Calculated properties

orthorhombic Hf0.5Zr0.5O2 between W(001) electrodes with 6.0 more O per nm², added Al atom (bonded to 3 O at 1.82 to 1.88 Å and 2 W at 2.69 to 2.92 Å; 0.6 Å outside the electrode's outer plane that the polarization points towards) at Al on W's site (0.6 Å outside the electrode's outer plane that the polarization points towards) in a stack / LAK ΔSCF on r2SCAN geometries (remark: atoms' shifts narrowly missed their lab check; one small model of the interface; the stack has a lower, rebuilt form; the oxide's binding energies are probably too high) / Al 2p BE (vs. E$_F$, calibrated to one measured line) 73.78 eV
diamond (C), substitutional oxygen impurity ($\mathrm{O_{C}}$), net spin 0 μB at charge 0 and 1 μB at charge -1 / HISS (remark: the spin is unsure; may be a broken-symmetry spin state) / mass-weighted structural difference ΔQ = (Σ m$_i$ ΔR_i²)^½ between charge states 0 and -1 0.72 amu^½ Å / ΔR$_{max}$ between charge states 0 and -1 0.16 Å
amorphous silicon oxycarbide with 9% C and no H (modelled as Si42C10O64), reaction Si-C + CH3OH → Si-OCH3 + H-C of one molecule with one Si-C bond, at one 1.95 Å bond picked as typical, with the attacked Si bonded to 2 O and 2 C, and the leaving C to 4 Si at angles of 96°, 103° and 127° to the bond / rev-vdW-DF2 on r2SCAN+rVV10 geometries (remark: not checked against measurements; the glass is a bond-switching model) / pre-reaction complex (PRC) formation energy from the free gas molecule and the empty glass host -0.59 eV
CH$_3$NH$_2$ adsorbed on Al/Cu-terminated η2-CuAl(001) (axes b < c < a) / rev-vdW-DF2 (remark: this method missed its lab check) / E$_{ads}$ (negative if bound) -1.35 eV / ΔE$_f$ (vs. CH$_4$(g), NH$_3$(g), H$_2$(g)) -0.31 eV
H diffusion along the coincidence interface of Mo(110) with bcc Ta(110), matched at 9:8 surface cells, rotated by 19.5°, Ta strained by 1.1% and 1.1% / PBEsol (remark: the same calculation in r2SCAN missed its lab check; an idealized interface; the defect probably lies lower away from the interface; an atom of the conductor has entered the other material) / [$\bar{1}$11] diffusion activation energy, migration plus any defect formation 0.30 eV / [1$\bar{1}$2] diffusion activation energy, migration plus any defect formation 0.30 eV / activation energy difference relative to bulk diffusion, along the easiest direction 0.14 eV / ΔQ + E$_{seg}$ for the direction of lowest activation energy, with ΔQ = Q$_{gb}$ − Q$_{bulk}$ -0.25 eV
m-ZrO$_2$, molybdenum replacing zirconium ($\mathrm{Mo_{Zr}}$), in its lowest form at each charge / HSE06 (remark: not checked against measurements) / ΔV$_{rel}$ (q = +1, E$_F$ = E$_V$) -4.8 Å³ / ΔV$_{rel}$ (q = +1, E$_F$ = E$_C$) -5.4 Å³
the gas-phase ligand exchange Ni(EtCp)2 + AlCl3 → Ni(EtCp)Cl + Al(EtCp)Cl2 / ωB97M-V//ωB97X-D3(BJ) (remark: not checked against measurements) / ΔH of reaction at 298 K 52.3 kJ mol⁻¹ / ΔG$_{rxn}$ (100 °C, 1 bar) 42.9 kJ mol⁻¹ / ΔG$_{rxn}$ (200 °C, 1 bar) 40.6 kJ mol⁻¹ / ΔG$_{rxn}$ (300 °C, 1 bar) 38.5 kJ mol⁻¹ / ΔG$_{rxn}$ (400 °C, 1 bar) 36.4 kJ mol⁻¹
an O vacancy with added 2 F near the interface of amorphous ZrO2 on amorphous Al2O3, 0.1 Å into the amorphous Al2O3 from interface 1 / r²SCAN (remark: one site in one model; the defect moves or rebonds away from this site; a lower structure may be missing; includes a wider rearrangement of the stack; its depth differs with its charge; not checked against measurements) / energy released on binding 2 free F atoms, for E$_F$ = E$_{VBM}$ of amorphous ZrO$_2$ 4.63 eV
Si$_2$N$_2$O (space group Cmc2$_1$, No. 36), pair made of aluminum replacing silicon and phosphorus replacing silicon ($\mathrm{Al_{Si}}$–$\mathrm{P_{Si}}$), in its lowest form at each charge / HSE06 (remark: the pair may not be bound; not checked against measurements) / ΔE$_f$ (q = -2, E$_F$ = E$_{VBM}$) at a hydrostatic volume change ΔV/V$_0$ = -1.5% 219 meV / ΔE$_f$ (q = -2, E$_F$ = E$_{VBM}$) at a hydrostatic volume change ΔV/V$_0$ = +1.5% -212 meV / formation enthalpy change of the defect in charge state -2 with -2% equibiaxial strain in the (001) plane, Fermi energy at the valence-band edge 612 meV / formation enthalpy change of the defect in charge state -2 with +2% equibiaxial strain in the (001) plane, Fermi energy at the valence-band edge -554 meV / ΔE^f (q = -2, E$_F$ = E$_v$, σ ∥ [100], ε = -1%) 80 meV / ΔE^f (q = -2, E$_F$ = E$_v$, σ ∥ [100], ε = +1%) -90 meV
gas-phase ion-pair formation e⁻ + BCl2(NEt2) → BCl(NEt2)⁺ + Cl⁻ + e⁻ / CCSD(T)//ωB97X-D3(BJ) (remark: not checked against measurements) / E$_{th}$ (thermochemical, 0 K) 7.79 eV
N-terminated ε-TaN(10$\bar{1}$1) surface with one N atom 2.4 Å below it replaced by Cu / r2SCAN+rVV10 on rescaled rev-vdW-DF2 geometries (remark: the same calculation in rev-vdW-DF2 missed its lab check on pure metals) / E$_f$(Cu_N) with μ_Cu from bulk Cu and μ_N = E(NH$_3$, g) − 3/2 E(H$_2$) 6.06 eV / energy of segregation from the corresponding site 4.8 Å deep to this site (negative if favorable) -0.93 eV
decomposition of Al(CH$_3$)F$_2$* to AlF$_2$* + CH$_3$* on D0₂₃-structured (I4/mmm) ZrAl$_3$(110) with Al termination / r2SCAN+rVV10//rev-vdW-DF2 (remark: this method puts whole depositions too far uphill) / energy of reaction with all species adsorbed separately 0.61 eV
RhSi (space group Pnma, No. 62), V_Si–Br complex / RPBE on rescaled r2SCAN geometries (remark: not checked against measurements; the lowest interstitial has a host atom off its site, which may take a high barrier to reach; the small cell strains the interstitial, raising its energy) / log₁₀ c$_v$ for 50% Br trapping at 100 °C (c$_v$ in vacancies per host atom) -65.7 / log₁₀ c$_v$ for 50% Br trapping at 400 °C (c$_v$ in vacancies per host atom) -36.3 / log₁₀ c$_v$ for 50% Br trapping at 800 °C (c$_v$ in vacancies per host atom) -22.7
gaseous Htriaz, name: 1,3-diisopropyltriazene / G0W0@ωB97X-D3(BJ)//ωB97X-D3(BJ) / vertical ionization energy from occupied level 7 (counted from the HOMO, degenerate levels as one) 14.0 eV / vertical ionization energy from occupied level 8 (counted from the HOMO, degenerate levels as one) 14.2 eV / vertical ionization energy from occupied level 9 (counted from the HOMO, degenerate levels as one) 14.6 eV / vertical ionization energy from occupied level 10 (counted from the HOMO, degenerate levels as one) 15.2 eV / vertical ionization energy from occupied level 11 (counted from the HOMO, degenerate levels as one) 15.5 eV / vertical ionization energy from occupied level 12 (counted from the HOMO, degenerate levels as one) 16.5 eV
adsorbate-free Ru(0001), band of the up-and-down vibration of H bonded to three Ru (one mode per cell) at the reacting site after the step SiHMe3 → SiMe3* + H*, 1.0 nm² cell / PBEsol (remark: such values missed their lab check in r2SCAN+rVV10; the product may have lower forms) / harmonic vibrational wavenumber ν̃ 1194 cm^-1
aqueous conversion of [WO2(C2H3O2)(OH)(H2O)2] (distorted octahedral, singlet, ligand bound by 1 carboxyl O) to [WO2(C2H4O2)(OH)2(H2O)] (octahedral, singlet, ligand bound by 1 carboxyl O, protonated at carboxyl O), balanced by liquid water; ligand, in any protonation state: acetate / PBE0-D3(BJ)/SMD//B3LYP-D4 with no outer waters (remark: not checked against measurements) / standard free energy change ΔG° at 25 °C -5.4 kJ mol⁻¹